DFT results

PBEsol gives Li3Au3H4F2 (space group Cm) (remark: doubtful) an average electronic part of the relative permittivity of 11.79 and a polarization-averaged long-wavelength refractive index of 3.433.

PBEsol predicts that the Sc-Nb-Al compound ScNbAl4 (space group F-43m) has a computed band gap of 0.00 eV.